According to r2SCAN (VASP), O on Si's site at the single Shockley stacking fault (3,1) on (0001) in SiC [P63mc] (4H polytype, Zhdanov numbers counted towards the Si face, charge 0) has a relaxation volume (far from the fault) of -0.1 Å³.

According to DD-r2SCAN, magnesium at the gallium position neighboring chlorine at the oxygen position (Mg_Ga–Cl_O) in beta-Ga2O3 [C2/m] (in its lowest form at each charge) (remark: not checked against measurements) has a relaxation volume (charge 0) of 11.8 Å³, a slope of the formation energy with tensile biaxial strain in the (001) plane (charge 0) of -157 meV/% and a slope of the formation energy with tensile strain under uniaxial stress along [100] (charge 0) of -29 meV/%.

According to r2SCAN meta-GGA, interstitial H in NbSi2 [P6222] (most stable site, H next to 2 Si and 2 Nb) (remark: rough, from a coarse k-mesh) has a relaxation volume of 2.3 Å³.

According to DD-r2SCAN, the sulfur–vacancy pair (V_Ge–S_Ge) in Ge (in its lowest form at each charge) has a relaxation volume (charge -1, Fermi level at the valence band top) of -16.3 Å³, a relaxation volume (charge -1, Fermi level at the conduction band bottom) of -24.0 Å³, a slope of the formation energy with tensile biaxial strain in the (001) plane (charge -1, Fermi level at the valence band top, minimum over orientations) of 75 meV/%, a slope of the formation energy with tensile biaxial strain in the (001) plane (charge -1, Fermi level at the valence band top, maximum over orientations) of 142 meV/%, a slope of the formation energy with tensile strain under uniaxial stress along [110] (charge -1, Fermi level at the valence band top, minimum over orientations) of 9 meV/% and a slope of the formation energy with tensile strain under uniaxial stress along [110] (charge -1, Fermi level at the valence band top, maximum over orientations) of 131 meV/%.

According to r2SCAN meta-GGA, B trapped at a vacancy in Au [Fm-3m] (B next to 5 Au) (remark: rough, from a coarse k-mesh) has a relaxation volume of 2.1 Å³.

According to DD-r2SCAN, the oxygen vacancy neighboring indium at the zinc position (V_O–In_Zn) in ZnO (in its lowest form at each charge) (remark: not checked against measurements) has a relaxation volume (charge +1, Fermi level at the valence band top) of 2.8 Å³, a relaxation volume (charge +1, Fermi level at the conduction band bottom) of 5.3 Å³, a slope of the formation energy with tensile biaxial strain in the (001) plane (charge +1, Fermi level at the valence band top) of -34 meV/%, a slope of the formation energy with tensile strain under uniaxial stress along [100] (charge +1, Fermi level at the valence band top, minimum over orientations) of -14 meV/% and a slope of the formation energy with tensile strain under uniaxial stress along [100] (charge +1, Fermi level at the valence band top, maximum over orientations) of -7 meV/%.

At the DD-r2SCAN level, antisite silicon on the nitrogen sublattice neighboring aluminum at the silicon position (Si_N–Al_Si) in β-Si3N4 (in its lowest form at each charge) (remark: the pair may not be bound; not checked against measurements) shows a relaxation volume (charge -2, Fermi level at the valence band top) of 14.9 Å³, a relaxation volume (charge -2, Fermi level at the conduction band bottom) of 10.4 Å³, a slope of the formation energy with tensile biaxial strain in the (001) plane (charge -2, Fermi level at the valence band top) of -258 meV/%, a slope of the formation energy with tensile strain under uniaxial stress along [100] (charge -2, Fermi level at the valence band top, minimum over orientations) of -182 meV/% and a slope of the formation energy with tensile strain under uniaxial stress along [100] (charge -2, Fermi level at the valence band top, maximum over orientations) of 37 meV/%.

According to r2SCAN meta-GGA, He trapped at a vacancy of Ti in TiC [Fm-3m] (He next to 5 Ti and 14 C, host C displaced off the lattice sites) (remark: rough, from a coarse k-mesh) has a relaxation volume of 1.4 Å³.

At the r2SCAN meta-GGA level, an iodine interstitial defect (I_i) in HfN [Fm-3m] (most stable site, I takes a site of N and pushes that atom out, I next to 6 Hf and 12 N, host N displaced off the lattice sites) (remark: rough, from a coarse k-mesh) shows a relaxation volume of 37.9 Å³.

According to r2SCAN meta-GGA, fluorine at the oxygen position neighboring carbon at the oxygen position (F_O–C_O) in α-Al2O3 (in its lowest form at each charge) (remark: the spin is unsure; not checked against measurements) has a relaxation volume (charge +1, Fermi level at the valence band top) of 7.0 Å³ and a relaxation volume (charge +1, Fermi level at the conduction band bottom) of 15.0 Å³.

According to RPBE, substitutional rhenium (Re_Fe) in ferrite (Fe) (remark: this method missed its lab check) has a relaxation volume of 5.7 Å³, a slope of the formation energy with tensile biaxial strain in the (110) plane of -70 meV/% and a slope of the formation energy with tensile strain under uniaxial stress along [100] of -19 meV/%.

At the HSE06 hybrid DFT level, silicon at the hafnium position neighboring silicon at the hafnium position (Si_Hf–Si_Hf) in monoclinic HfO2 (in its lowest form at each charge) (remark: not checked against measurements) shows a relaxation volume (charge 0) of -2.9 Å³, a slope of the formation energy with tensile biaxial strain in the (001) plane (charge 0) of 169 meV/% and a slope of the formation energy with tensile strain under uniaxial stress along [100] (charge 0) of -27 meV/%.